Calculated properties

monoclinic Th4Ge3N2 (C2/m, no. 12) by r²SCAN => N_6d(EF) of Th in states/(eV·Th atom) 0.13, N_5f(EF) of Th in states/(eV·Th atom) 0.043, N_4s(EF) of Ge in states/(eV·Ge atom) 0.006, N_4p(EF) of Ge in states/(eV·Ge atom) 0.078, N_2p(EF) of N in states/(eV·N atom) 0.013
monoclinic RbHgBeF6 (C2, no. 5) by r²SCAN shifted to the HSE06 gap => nb(589 nm) 1.31, refractive index n along [100] at λ = 589 nm 1.50, nc(589 nm) 1.78
triclinic TlMnGe2Br8 (P-1, no. 2) by r²SCAN+U+rVV10 => magnetic moment per atom 0.33 μ_B/atom
orthorhombic TiPt5 (Cmmm, no. 65) by r²SCAN => 3d-projected electron count per Ti site in the occupied bands 2.7, occupied Ti 3d band centre relative to EF -3.20 eV, 5d-projected electron count per Pt site in the occupied bands 8.9, occupied Pt 5d band centre relative to EF -3.69 eV
rhombohedral Tb7MnI12 (R-3, no. 148) by r²SCAN+rVV10 => electron DOS mass mde 5.7 m₀, conduction-band effective DOS at 300 K 3.4e+20 per cm³, energy of the next same-spin conduction band above the lowest conduction band 0.08 eV, mh* 3.4 m₀, valence band DOS mass 7.7 m₀, hole effective density of states (Nv) at 300 K 5.3e+20 per cm³
orthorhombic La2AuZn5 (Cmcm, no. 63) by r²SCAN => cell volume per atom 20.8 Å^3/atom
tetragonal Y2Pd4ZnGa3 (P-4m2, no. 115) by r²SCAN => ε1 at 633 nm -10, absorptive part ε2 of the complex permittivity for 633 nm light 10
tetragonal Mn2TiSi (P4/mmm, no. 123) by r²SCAN => product of resistivity and electron mean free path along the least favourable axis 14.3 ×10⁻¹⁶ Ω m², transport spin polarization 11 %
orthorhombic La2IrAuZn4 (Amm2, no. 38) by r²SCAN => interband contribution to ε2 at 0.5 eV 67, interband contribution to ε2 at 0.75 eV 40, interband contribution to ε2 at 1 eV 31, interband contribution to ε2 at 1.25 eV 28, interband contribution to ε2 at 1.5 eV 24, interband contribution to ε2 at 2 eV 21
rhombohedral Sc8CN3S4 (R-3m, no. 166) by r²SCAN => average atomic basin volume of scandium from Bader analysis 9.7 Å³, average atomic basin volume of carbon from Bader analysis 17.4 Å³, average atomic basin volume of nitrogen from Bader analysis 15.7 Å³, average atomic basin volume of sulfur from Bader analysis 22.6 Å³
orthorhombic Sc2Pt4AlGe (Amm2, no. 38) by r²SCAN => density of states at the Fermi energy including spin-orbit interaction 0.28 per eV per atom
orthorhombic Ca2Mg2Zn (Cmc21, no. 36) by r²SCAN => interband contribution to ε2 at 0.5 eV 96, interband contribution to ε2 at 0.75 eV 78, interband contribution to ε2 at 1 eV 46, interband contribution to ε2 at 1.25 eV 32, interband contribution to ε2 at 1.5 eV 22, interband contribution to ε2 at 2 eV 9.9
Cs2Pa3UO12 (R-3m) by r²SCAN => plasma frequency 0.61 eV, square root of the mean-square Fermi velocity 0.77 ×10⁵ m/s, product of electrical resistivity ρ and carrier mean free path λ 108 ×10⁻¹⁶ Ω m², minimum plasma energy ħω_p 0.57 eV, largest intraband plasma frequency 0.63 eV, ρ0λ along the best axis 101 ×10⁻¹⁶ Ω m²
orthorhombic CaAgSb (Pnma, no. 62) by r²SCAN => energy spacing of the two uppermost valence bands 0.26 eV
cubic NbWMn4 (F-43m, no. 216) by r²SCAN => reflectance (λ = 450 nm) 54 %, reflectance (λ = 550 nm) 57 %, reflectance (λ = 633 nm) 59 %, reflectance (λ = 650 nm) 59 %
Fr3CrF6 (Fm-3m) by r²SCAN+U => Vzz at the Cr nucleus 0.00 ×10²¹ V/m², Vzz at the F nucleus 6.75 ×10²¹ V/m², F quadrupolar asymmetry parameter ηQ 0.00
orthorhombic Y8Rh3Pt2 (Cmmm, no. 65) by r²SCAN => enthalpy of formation -0.84 eV per atom
orthorhombic LiPb2SbS4 (Imma, no. 74) by r²SCAN => mean Bader effective charge QB of Li 0.91 e, mean Bader effective charge QB of Pb 1.04 e, mean Bader effective charge QB of Sb 1.26 e, mean Bader effective charge QB of S -1.06 e
cubic V6AlSn (Pm-3, no. 200) by r²SCAN => G 67.2 GPa, modulus of elasticity 170 GPa, Poisson ratio 0.27, calculated density 6.22 g/cm^3, inverse volume compressibility 121 GPa, AU 0.08
orthorhombic RbZnPuF6 (Imma, no. 74) by r²SCAN+U => average atomic basin volume of rubidium from Bader analysis 26.7 Å³, average atomic basin volume of zinc from Bader analysis 9.0 Å³, average atomic basin volume of plutonium from Bader analysis 18.2 Å³, average atomic basin volume of fluorine from Bader analysis 15.2 Å³
orthorhombic Ti3TaRh4 (Pmma, no. 51) by r²SCAN => density of states at the Fermi energy including spin-orbit interaction 0.81 per eV per atom, cohesive energy with SOC 6.01 eV per atom
monoclinic SrTi(AsO4)2 (C2/m, no. 12) by r²SCAN shifted to the HSE06 gap => photon energy hν at the 1 per micron onset of direct absorption 4.69 eV, calculated absorption threshold measured from the band-gap energy 0.53 eV, photon energy hν at the 10 per micron onset of direct absorption 5.04 eV, coefficient of direct absorption for 589 nm light 0.00 per μm, photovoltaic efficiency limit of a 0.5 μm film from direct optical transitions 0.0 %
cubic Ru2ZnSi (Fm-3m, no. 225) by r²SCAN => 4d-projected electron count per Ru site in the occupied bands 7.7, occupied Ru 4d band centre relative to EF -2.37 eV, 3d-projected electron count per Zn site in the occupied bands 9.9, occupied Zn 3d band centre relative to EF -7.34 eV, 3p-projected electron count per Si site in the occupied bands 2.8, occupied Si 3p band centre relative to EF -4.46 eV
V5MnRu6 (Cmmm) by r²SCAN => average atomic basin volume of vanadium from Bader analysis 9.3 Å³, average atomic basin volume of manganese from Bader analysis 10.2 Å³, average atomic basin volume of ruthenium from Bader analysis 17.4 Å³
monoclinic Sr2Ni5B4 (C2/m, no. 12) by r²SCAN => width of the hyperbolic region 0.00 eV, average interband contribution to Im(ε) in the 800–2500 nm range 28
orthorhombic Pd8Zn2Si (Immm, no. 71) by r²SCAN => average atomic basin volume of palladium from Bader analysis 16.3 Å³, average atomic basin volume of zinc from Bader analysis 11.3 Å³, average atomic basin volume of silicon from Bader analysis 9.5 Å³
tetragonal Ti8CO4 (P-4m2, no. 115) by r²SCAN => DOS(EF) 0.71 per eV per atom
orthorhombic Pt2SnSi (Pmmn, no. 59) by r²SCAN => cell volume per atom 18.0 Å^3/atom
monoclinic CaRh2Bi2 (P21/m, no. 11) by r²SCAN => product of resistivity and electron mean free path along the least favourable axis 42.6 ×10⁻¹⁶ Ω m²
monoclinic Cs2U2O5F2 (C2/m, no. 12) by r²SCAN+U => electron effective mass m* 4.50 m₀
monoclinic LaNiZn (C2/m, no. 12) by r²SCAN => 5d-projected electron count per La site in the occupied bands 2.6, occupied La 5d band centre relative to EF -2.14 eV, 4f-projected electron count per La site in the occupied bands 0.2, occupied La 4f band centre relative to EF -1.59 eV, 3d-projected electron count per Ni site in the occupied bands 8.9, occupied Ni 3d band centre relative to EF -2.00 eV
orthorhombic Y3Rh2Ga9 (Immm, no. 71) by r²SCAN => absorption cross section per unit volume of a small sphere in water from 400 to 700 nm 12 μm²/μm³, absorption cross section per unit volume of a small sphere in water from 700 to 1350 nm 3.3 μm²/μm³